First-principles data

Hf1 N8 Ti2 W1 Zr4 (#139) by PET-OMat-S (machine-learned potential) → energy of formation -1.54 eV/atom
intermetallic CoCu2Au3In6 (#10) by PBEsol → energy of formation -0.02 eV/atom
ordered Hf2.5Ti0.5CrN4 (#139) by SCAN (remark: doubtful: it includes the strain energy of another functional's geometry) → energy of formation -1.59 eV/atom
Al1 As2 In5 P4 (#25) by r²SCAN → energy of formation -0.42 eV/atom
C1 N1 Ta1 Ti1 (#160) by PBEsol → energy of formation -1.22 eV/atom
hafnium oxide (#137) by LAK (remark: doubtful: it includes the strain energy of another functional's geometry) → energy of formation -3.89 eV/atom; vs lab value: HfO2 (phase not stated): formation enthalpy = -273.6 kcal/mol, or -3.955 eV/atom (298.15 K, combustion calorimetry)
intermetallic AuCuSn2 (#164) by PET-MAD-S 1.6 (machine-learned potential) → energy of formation -0.07 eV/atom
Sc2TaVO8 (scandium tantalum vanadium oxide) (#82) by PBEsol → energy of formation -3.09 eV/atom